Simulation summary

α-cristobalite SiO2(101) with 4.9 F per nm², ligand transfer F* + BI3 → I* + BFI2, which hands I to a top Si atom (originally bonded to 3 O and 1 F), 1.63 nm² cell / r²SCAN+rVV10 / atomic charge of the reacting Si atom at the transition state from Bader analysis: 3.21 e / atomic charge of the reacting F atom at the transition state from Bader analysis: -0.91 e / atomic charge of the reacting B atom at the transition state from Bader analysis: 0.99 e / atomic charge of the reacting I atom at the transition state from Bader analysis: -0.29 e